Calculated properties

According to r2SCAN+D3(BJ), a freestanding sheet of ordered MoS₀.₅Se₀.₅Te (Cm, #8) (4 layers) (remark: doubtful) has an IP of 5.2 eV.
According to DFT-PBEsol, the (001) surface plane of CoTeO₃ (cobalt tellurite) (Pnma, #62) (10.5 Å film) (remark: not the ground state) has an IP of 4.5 eV.
According to DFT-HSE06, the (100) surface of Ge2Si (C2) (8.3 Å film, hydrogen-capped) has an IP of 5.4 eV.
At the DFT-r2SCAN level, the (112̄0) surface plane of Br₆CrCs₂Li (P3̄m1, #164) (11.2 Å film) shows an IP of 6.3 eV.
At the DFT-HSE06 level, the (010) surface of Cd3Hg2S4Te (Imm2) (8.5 Å film) shows an IP of 5.4 eV.
According to DFT-PBEsol, the (112̄0) surface plane of ClO₃Tl (R3m, #160) (8.9 Å film) has an IP of 6.7 eV.
According to DFT-HSE06, the (001) surface plane of BaSe₂Te (C2/c, #15) (7.2 Å film) has an IP of 5.1 eV.
At the DFT-PBEsol level, the (112̄0) surface plane of CGePb₂ (R3m, #160) (8.1 Å film) (remark: doubtful: the cells may differ in a second way, such as a distortion that only some of them made, so their differences needn't come from the stated change) shows an IP of 3.9 eV.